Calculated properties

When Er-doped rutile TiO2 with 2 Er replacing Ti and 1 O vacancy per 8 formula units (minimum-energy arrangement among those tried, cell and ions relaxed to zero stress, Imm2, a ≤ b along the undistorted rutile axes) is calculated with PBEsol on r²SCAN+rVV10 geometries (remark: this method missed its lab check), the a-axis high-frequency permittivity ε∞ is 5.40, the ε^∞_bb is 5.40 and the cc component of the high-frequency dielectric tensor ε∞ is 5.96.

When the abstraction SiH(CH3)3(g) + H(g) → Si(CH3)3(g) + H2(g) is calculated with transition-state theory with Eckart tunneling on CCSD(T)//ωB97X-D3(BJ) (remark: this method's rates of abstraction were about tenfold off measurements; a lower saddle may exist), the log10 k at 100 °C (high-pressure limit, k in cm³ molecule⁻¹ s⁻¹) is -12.4, the log10 k at 200 °C (high-pressure limit, k in cm³ molecule⁻¹ s⁻¹) is -11.9, the log10 k at 300 °C (high-pressure limit, k in cm³ molecule⁻¹ s⁻¹) is -11.6 and the log10 k at 400 °C (high-pressure limit, k in cm³ molecule⁻¹ s⁻¹) is -11.3.